Simulation summary

cyclo[C(CH2CH3)(SiCl2)CHCHCHCH]* on Co/Si-terminated CoSi2(110) | rev-vdW-DF2 | nearest surface Co distance from adsorbate Si 2.22 Å | nearest surface Si distance from adsorbate C 1.97 Å | nearest surface Co distance from adsorbate C 2.00 Å | length of the longest C-C bond within the adsorbed species 1.56 Å | length of the C–Si bond in the adsorbed state 1.92 Å | longest intra-adsorbate Si-Cl bond length 2.13 Å